Within r2SCAN+U, KTb2NiO5 (Pnma) is found to have a density of 6.86 g/cm³ and an energy above competing phases of 39 meV/atom.

Within DFT (r2SCAN), N2 Sr3 Te1 (P4/mmm) is found to have a density of 4.55 g/cm³, a cohesive energy of 3.89 eV/atom and a states at Fermi level of 0.374 per eV per atom.

Within DFT (r2SCAN), PbNd2O2 (I4/mmm) is found to have a density of 7.62 g/cm³, an energy above competing phases of -33 meV/atom and a states at Fermi level of 0.33 per eV per atom.

Ir2SbAsTe2 (P21) was studied in r2SCAN+rVV10, where its density equals 11.05 g/cm³, its energy above competing phases equals 28 meV/atom and its cohesive energy equals 4.81 eV/atom.

alpha-PbO (P4/nmm) was studied in r2SCAN+rVV10, where its density equals 9.34 g/cm³, its energy above competing phases equals -197 meV/atom and its cohesive energy equals 4.25 eV/atom. Experiment gives it a density of 9.3 g/cm³ (litharge (tetragonal)) and a cohesive energy of 3.4214 eV per atom (red, 0 K).

Within DFT (r2SCAN), Fe1 N3 Sr3 (P6₃/m) is found to have a density of 4.52 g/cm³, an energy above competing phases of -37 meV/atom, a cohesive energy of 4.29 eV/atom and a states at Fermi level of 0.03 per eV per atom.

L21 Cu₂ZrAl was studied in DFT (r2SCAN), where its density equals 6.82 g/cm³, its cohesive energy equals 4.66 eV/atom and its states at Fermi level equals 0.30 per eV per atom.

Within DFT (r2SCAN), LiMoO2 (P-1) is found to have a density of 6.10 g/cm³ and a cohesive energy of 5.33 eV/atom.

Within DFT (PBE), Ca1 K4 Sb2 (R3̄m) is found to have a density of 2.07 g/cm³, an energy above competing phases of 175 meV/atom and a cohesive energy of 1.95 eV/atom.

Within r2SCAN+rVV10, Fe1 Li1 Sc1 Se3 (P6₃22) is found to have a density of 4.94 g/cm³, an energy above competing phases of 62 meV/atom and a cohesive energy of 4.43 eV/atom.

Tm2S3 (P-1) was studied in DFT (r2SCAN), where its density equals 5.94 g/cm³ and its energy above competing phases equals 29 meV/atom. Measurements on Tm2S3 (phase not stated) find a density of 6.27 g/cm³ (pycnometry).

Within DFT (PBE), UCo4B4 (P42/nmc) is found to have a density of 9.85 g/cm³, an energy above competing phases of 20 meV/atom, a cohesive energy of 6.12 eV/atom and a states at Fermi level of 0.88 per eV per atom. In experiments on it, the density is 9.39 g/cm³ (CeCo4B4 type, X-ray diffraction).